| formula | system | theory | remark | excess energy over a mechanical mixture of 0.75 perovskite CaTiO₃ and 0.25 perovskite NaNbO₃ [meV per formula unit] |
|---|---|---|---|---|
| CaTiO₃-based perovskite alloy with 2 Na on the Ca sublattice and 2 Nb on the Ti sublattice per 8 formula units | one quasi-random cell, stress-free | DFT (LDA) | not checked against measurements; the perovskite cell's tilts and polarity may come from its cation order | 31.2 |